DFT results

Formula & Case & Method & Calculated E$_{LUMO}$ − E$_{HOMO}$ [eV] \\
\hline
tetragonal Zn$_{2}$TiO$_{4}$ & Zn-site P (P$_{\mathrm{Zn}}$) (4-fold site), 1-in-8 replacement & TASK & 0.600 \\